DFT results

otherwise clean silicon (001) surface with 2×1 periodicity and a single gallium atom immediately below the reaction site, reaction Cl* + H* → HCl(g) (recombinative desorption) at the two atoms of one dimer (Si-Cl and Si-H), 2.36 nm² cell by rev-vdW-DF2//r2SCAN+rVV10 (remark: not checked against measurements) → reaction energy ΔEr to the isolated products 2.55 eV
the aqueous equilibrium [Si(C3H2O4)(C3H3O4)(OH)(H2O)2] ⇌ [Si(C3H2O4)2(OH)(H2O)]⁻ + H2O + H⁺, ligand, in any protonation state: malonate by ωB97M-V/C-PCM//B3LYP-D4 with no outer waters and a literature proton hydration energy (remark: the same calculation in ωB97M-V/SMD missed its lab check) → −log Ka at 25 °C -7.8